First-principles data

crystal	space group	system	functional	theoretical band gap [eV]
Ca3AgIn2	P4/mmm	(110)-oriented surface, 5.2 Å film	HSE	0.0